Computed values

| crystal | symmetry | method | formation energy [eV atom⁻¹] |
|---|---|---|---|
| Ag$_2$CdO$_4$ | I4$_1$/a | DFT (r2SCAN) | -0.47 |